Calculated properties

r²SCAN+rVV10 predicts that the band of the bend of OH bonded to Si (mixed with the antisymmetric Al-O stretch of OH bonded to Al; the lower in wavenumber of 2 such; one mode per cell) at the reacting site before the step Al-O-H* + Hf(NMe2)4 → Al-O-Hf(NMe2)3* + HNMe2 (earlier: AlMe3 monomer binds at O-H and loses Me as CH4, then H2O replaces the grafted group's Me with OH, releasing CH4 (twice)) on SiO₂(101) (α-cristobalite, 4.9 single silanols/nm²) (1.6 nm² surface cell) (remark: such values missed their lab check in r2SCAN+rVV10; less sure, as it couples to atoms that were held) has an ω_harm of 840 cm⁻¹.